Calculated properties

We ran PET-OMat-S (machine-learned potential) on high-temperature clinoenstatite (magnesium metasilicate) (under 2.5 GPa) and found that its relative enthalpy ΔH vs. the Cm polymorph is -327.5 meV atom⁻¹.